Calculated properties

Q: What does hybrid DFT (HSE06) give for O vacancy with added N near the amorphous SiO2/amorphous InGaZnO4 interface (model 2) (at a depth of 6.6 Å in amorphous InGaZnO4 from interface 1) (remark: one site in one model; a metastable level; a nearby site is lower; a lower state of another sort isn't counted; includes a wider rearrangement of the stack; this method missed its lab check)?
A: The ε(+1/0) − E_VBM, a-InGaZnO4 is 1.62 eV.